Calculations on a near-interface V_O–H defect in the m-HfO2(001)/a-SiO2 stack (2.0 Å into the a-SiO2 from interface 1) with HSE06 hybrid DFT (remark: one site in one model; a nearby site is lower; a lower state of another sort isn't counted; includes a wider rearrangement of the stack; not checked against measurements) yield a binding energy (positive if bound) relative to interstitial H 3.2 Å into the amorphous SiO2 (Fermi level at the CBM of monoclinic HfO2) of 1.64 eV.